Calculated properties

compound  space group  functional  result
Mn₂AuGe₂  Pmma  r2SCAN  average QTAIM atomic volume of Mn 11.6 Å^3; average QTAIM atomic volume of Au 20.2 Å^3; average QTAIM atomic volume of Ge 19.1 Å^3
Ta₂NbCo₉  R-3m  r2SCAN  average QTAIM atomic volume of Ta 12.4 Å^3; average QTAIM atomic volume of Nb 12.2 Å^3; average QTAIM atomic volume of Co 11.7 Å^3
Y₂Pt₃Al₅  Cmc2₁  r2SCAN  average QTAIM atomic volume of Y 14.8 Å^3; average QTAIM atomic volume of Pt 34.6 Å^3; average QTAIM atomic volume of Al 9.4 Å^3
hexagonal Fe₃Ge  -  r2SCAN  average QTAIM atomic volume of Fe 11.2 Å^3; average QTAIM atomic volume of Ge 15.3 Å^3
Sr6CuAu  P-31c  r2SCAN  average QTAIM atomic volume of Sr 37.8 Å^3; average QTAIM atomic volume of Cu 65.7 Å^3; average QTAIM atomic volume of Au 68.4 Å^3
Ti₂Cu₄Zn  Immm  r2SCAN  average QTAIM atomic volume of Ti 11.4 Å^3; average QTAIM atomic volume of Cu 13.1 Å^3; average QTAIM atomic volume of Zn 16.9 Å^3
C₄H₁₄O₆P₂Sn  P2₁/c  r2SCAN+rVV10  average QTAIM atomic volume of Sn 12.4 Å^3; average QTAIM atomic volume of H 6.9 Å^3; average QTAIM atomic volume of C 10.7 Å^3; average QTAIM atomic volume of P 3.8 Å^3; average QTAIM atomic volume of O 16.2 Å^3
BaLaZn₄  P6/mmm  r2SCAN  average QTAIM atomic volume of Ba 31.2 Å^3; average QTAIM atomic volume of La 22.8 Å^3; average QTAIM atomic volume of Zn 24.6 Å^3
MgPt5Bi  P4/mmm  r2SCAN  average QTAIM atomic volume of Mg 4.9 Å^3; average QTAIM atomic volume of Pt 19.6 Å^3; average QTAIM atomic volume of Bi 20.5 Å^3
Ti4PtZn3  Pmma  r2SCAN  average QTAIM atomic volume of Ti 11.5 Å^3; average QTAIM atomic volume of Pt 24.9 Å^3; average QTAIM atomic volume of Zn 17.3 Å^3
C26H38N2  P-1  r2SCAN+rVV10  average QTAIM atomic volume of C 9.3 Å^3; average QTAIM atomic volume of H 7.0 Å^3; average QTAIM atomic volume of N 12.1 Å^3
Ca₆In₅Bi  Cmmm  r2SCAN  average QTAIM atomic volume of Ca 15.7 Å^3; average QTAIM atomic volume of In 40.9 Å^3; average QTAIM atomic volume of Bi 46.9 Å^3
LuPu2O4  Fd-3m  r2SCAN+U  average QTAIM atomic volume of Lu 15.1 Å^3; average QTAIM atomic volume of Pu 19.4 Å^3; average QTAIM atomic volume of O 15.8 Å^3
TlIn₂VCl₆  P2₁/c  r2SCAN+U+rVV10  average QTAIM atomic volume of Tl 31.9 Å^3; average QTAIM atomic volume of In 28.1 Å^3; average QTAIM atomic volume of V 9.4 Å^3; average QTAIM atomic volume of Cl 28.6 Å^3
C₁₂H₂₄MnN₆O₈  P-1  r2SCAN+rVV10  average QTAIM atomic volume of N 15.3 Å^3; average QTAIM atomic volume of H 4.5 Å^3; average QTAIM atomic volume of Mn 10.2 Å^3; average QTAIM atomic volume of C 8.7 Å^3; average QTAIM atomic volume of O 16.9 Å^3
Sr₂Rh₅As₄  Fmmm  r2SCAN  average QTAIM atomic volume of Sr 18.6 Å^3; average QTAIM atomic volume of Rh 19.5 Å^3; average QTAIM atomic volume of As 18.9 Å^3
Hf₂NbSe₆  C2/m  r2SCAN+rVV10  average QTAIM atomic volume of Hf 12.9 Å^3; average QTAIM atomic volume of Nb 13.7 Å^3; average QTAIM atomic volume of Se 30.4 Å^3
CuPSe₂  Pnma  r2SCAN  average QTAIM atomic volume of Cu 14.9 Å^3; average QTAIM atomic volume of P 16.4 Å^3; average QTAIM atomic volume of Se 29.9 Å^3
AgP₁₀  P-1  r2SCAN+rVV10  average QTAIM atomic volume of Ag 22.2 Å^3; average QTAIM atomic volume of P 21.7 Å^3
yavapaiite-type BaMo(PO₄)₂  -  r2SCAN+U  average QTAIM atomic volume of Ba 25.2 Å^3; average QTAIM atomic volume of Mo 10.5 Å^3; average QTAIM atomic volume of P 2.8 Å^3; average QTAIM atomic volume of O 15.7 Å^3
PtGe  C2/m  r2SCAN  average QTAIM atomic volume of Pt 20.2 Å^3; average QTAIM atomic volume of Ge 13.8 Å^3
Ca₃AgSn₃Bi₂  P-62m  r2SCAN+rVV10  average QTAIM atomic volume of Ca 15.7 Å^3; average QTAIM atomic volume of Ag 23.3 Å^3; average QTAIM atomic volume of Sn 32.6 Å^3; average QTAIM atomic volume of Bi 42.5 Å^3
Sc₄Bi₂PSe  P2/m  r2SCAN  average QTAIM atomic volume of Sc 11.9 Å^3; average QTAIM atomic volume of Bi 38.0 Å^3; average QTAIM atomic volume of P 30.4 Å^3; average QTAIM atomic volume of Se 30.6 Å^3
CaPd2Cu3  P6/mmm  r2SCAN  average QTAIM atomic volume of Ca 13.2 Å^3; average QTAIM atomic volume of Pd 18.6 Å^3; average QTAIM atomic volume of Cu 15.0 Å^3